DFT results

Within r2SCAN + spin-orbit coupling, K5TlF6 in C2/m is found to have a valence spin splitting of 0.00 meV, a valence spin splitting coefficient α of 0.00 eV Å, a conduction spin splitting of 0.00 meV and a conduction spin splitting coefficient α of 0.00 eV Å.
C9H20LiN3O2S in P-1 was studied in r2SCAN + spin-orbit coupling, where its valence spin splitting equals 0.00 meV, its valence spin splitting coefficient α equals 0.00 eV Å, its conduction spin splitting equals 0.00 meV and its conduction spin splitting coefficient α equals 0.00 eV Å.
Re4Ge7 in P-4c2 was studied in r2SCAN + spin-orbit coupling, where its valence spin splitting equals 0.00 meV and its conduction spin splitting equals 0.00 meV.
Ca2ZnO3 in Immm was studied in r2SCAN + spin-orbit coupling, where its valence spin splitting equals 0.00 meV, its valence spin splitting coefficient α equals 0.00 eV Å, its conduction spin splitting equals 0.00 meV and its conduction spin splitting coefficient α equals 0.00 eV Å.
Within r2SCAN + spin-orbit coupling, Rb2KAu3Bi2 in R-3m is found to have a valence spin splitting of 0.00 meV, a valence spin splitting coefficient α of 0.00 eV Å, a conduction spin splitting of 0.00 meV and a conduction spin splitting coefficient α of 0.00 eV Å.
Within r2SCAN + spin-orbit coupling, NaCaAlH6 in F-43m is found to have a valence spin splitting of 0.00 meV and a conduction spin splitting of 0.00 meV.
KLuCr2O8 in P-3m1 was studied in r2SCAN + spin-orbit coupling, where its valence spin splitting equals 0.00 meV, its valence spin splitting coefficient α equals 0.00 eV Å, its conduction spin splitting equals 0.00 meV and its conduction spin splitting coefficient α equals 0.00 eV Å.
LaYTeO6 in P-31c was studied in r2SCAN + spin-orbit coupling, where its valence spin splitting equals 0.00 meV, its valence spin splitting coefficient α equals 0.00 eV Å, its conduction spin splitting equals 0.00 meV and its conduction spin splitting coefficient α equals 0.00 eV Å.
Ba3YRhO6 in R-3c was studied in r2SCAN + spin-orbit coupling, where its valence spin splitting equals 0.00 meV, its valence spin splitting coefficient α equals 0.00 eV Å, its conduction spin splitting equals 0.00 meV and its conduction spin splitting coefficient α equals 0.00 eV Å.
Within r2SCAN + spin-orbit coupling, AcCuOS in P4/nmm is found to have a valence spin splitting of 0.00 meV, a valence spin splitting coefficient α of 0.00 eV Å, a conduction spin splitting of 0.00 meV and a conduction spin splitting coefficient α of 0.00 eV Å.
AgRhBr4 in C2/m was studied in r2SCAN + spin-orbit coupling, where its valence spin splitting equals 0.00 meV, its valence spin splitting coefficient α equals 0.00 eV Å, its conduction spin splitting equals 0.00 meV and its conduction spin splitting coefficient α equals 0.00 eV Å.
C9H7NS2 in P21/c was studied in r2SCAN + spin-orbit coupling, where its valence spin splitting equals 0.00 meV, its valence spin splitting coefficient α equals 0.00 eV Å, its conduction spin splitting equals 0.00 meV and its conduction spin splitting coefficient α equals 0.00 eV Å.
Within r2SCAN + spin-orbit coupling, RaC2O4·H2O in C2/m is found to have a valence spin splitting of 0.00 meV, a valence spin splitting coefficient α of 0.00 eV Å, a conduction spin splitting of 0.00 meV and a conduction spin splitting coefficient α of 0.00 eV Å.
CsRbNaSb in P-3m1 was studied in r2SCAN + spin-orbit coupling, where its valence spin splitting equals 0.00 meV, its valence spin splitting coefficient α equals 0.00 eV Å, its conduction spin splitting equals 0.00 meV and its conduction spin splitting coefficient α equals 0.00 eV Å.
Ba4Ga6O12S in I-43m was studied in r2SCAN + spin-orbit coupling, where its valence spin splitting equals 0.00 meV and its conduction spin splitting equals 0.00 meV.
SrHfS3 in Pmc21 was studied in r2SCAN + spin-orbit coupling, where its valence spin splitting equals 7 meV, its valence spin splitting coefficient α equals 0.34 eV Å, its conduction spin splitting equals 0.00 meV and its conduction spin splitting coefficient α equals 0.16 eV Å.
TlSiF5 in Imm2 was studied in r2SCAN + spin-orbit coupling, where its valence spin splitting equals 0.00 meV and its conduction spin splitting equals 0.00 meV.
Within r2SCAN + spin-orbit coupling, InAlS3 in P6_1 is found to have a valence spin splitting of 5 meV and a conduction spin splitting of 0.00 meV.
Within r2SCAN + spin-orbit coupling, LaAg3Se3 in R-3 is found to have a valence spin splitting of 0.00 meV, a valence spin splitting coefficient α of 0.00 eV Å, a conduction spin splitting of 0.00 meV and a conduction spin splitting coefficient α of 0.00 eV Å.
Within r2SCAN + spin-orbit coupling, CaAg2MgF6 in P2_1/c is found to have a valence spin splitting of 0.00 meV, a valence spin splitting coefficient α of 0.00 eV Å, a conduction spin splitting of 0.00 meV and a conduction spin splitting coefficient α of 0.00 eV Å.
Cd5SeS4 in R3m was studied in r2SCAN + spin-orbit coupling, where its valence spin splitting equals 0.00 meV and its conduction spin splitting equals 0.00 meV.
Within r2SCAN + spin-orbit coupling, K2BeSnCl6 in R3 is found to have a valence spin splitting of 4 meV, a conduction spin splitting of 11 meV and a conduction spin splitting coefficient α of 0.14 eV Å.
Within r2SCAN + spin-orbit coupling, C14H13NOS in P21 is found to have a valence spin splitting of 0.00 meV and a conduction spin splitting of 1 meV.
Within r2SCAN + spin-orbit coupling, Rb3K4AgBr8 in C2/m is found to have a valence spin splitting of 0.00 meV, a valence spin splitting coefficient α of 0.00 eV Å, a conduction spin splitting of 0.00 meV and a conduction spin splitting coefficient α of 0.00 eV Å.
Within r2SCAN + spin-orbit coupling, Na3Y3PtO8 in R-3m is found to have a valence spin splitting of 0.00 meV, a valence spin splitting coefficient α of 0.00 eV Å, a conduction spin splitting of 0.00 meV and a conduction spin splitting coefficient α of 0.00 eV Å.
Rb2TiI4F2 in C2/m was studied in r2SCAN + spin-orbit coupling, where its valence spin splitting equals 0.00 meV, its valence spin splitting coefficient α equals 0.00 eV Å, its conduction spin splitting equals 0.00 meV and its conduction spin splitting coefficient α equals 0.00 eV Å.
Within r2SCAN + spin-orbit coupling, Rb2N2Se in C2/c is found to have a valence spin splitting of 0.00 meV, a valence spin splitting coefficient α of 0.00 eV Å, a conduction spin splitting of 0.00 meV and a conduction spin splitting coefficient α of 0.00 eV Å.
Within r2SCAN + spin-orbit coupling, C12H23Al2NO in P-1 is found to have a valence spin splitting of 0.00 meV, a valence spin splitting coefficient α of 0.00 eV Å, a conduction spin splitting of 0.00 meV and a conduction spin splitting coefficient α of 0.00 eV Å.
NaGaBr3 in P2_1/m was studied in r2SCAN + spin-orbit coupling, where its valence spin splitting equals 0.00 meV, its valence spin splitting coefficient α equals 0.00 eV Å, its conduction spin splitting equals 0.00 meV and its conduction spin splitting coefficient α equals 0.00 eV Å.
Cs3GeS3 in C2/m was studied in r2SCAN + spin-orbit coupling, where its valence spin splitting equals 0.00 meV, its valence spin splitting coefficient α equals 0.00 eV Å, its conduction spin splitting equals 0.00 meV and its conduction spin splitting coefficient α equals 0.00 eV Å.
zinc disulfate in P-1 was studied in r2SCAN + spin-orbit coupling, where its valence spin splitting equals 0.00 meV, its valence spin splitting coefficient α equals 0.00 eV Å, its conduction spin splitting equals 0.00 meV and its conduction spin splitting coefficient α equals 0.00 eV Å.
RbNaCu2F8 in I-4 was studied in r2SCAN + spin-orbit coupling, where its valence spin splitting equals 0.00 meV and its conduction spin splitting equals 1 meV.